Calculated properties

[r²SCAN+D4] rhombohedral NbSi2P4 in R3m, no. 160: density = 3.35 g/cm³, energy above competing phases = 58 meV/atom, states at Fermi level = 0.26 per eV per atom